Calculated properties

| formula | symmetry | system | method | net magnetization [μ_B/atom] |
|---|---|---|---|---|
| LaMnSbO6 | P312 | -2% biaxial strain parallel to (0001) | DFT-HSE06 | 0.33 |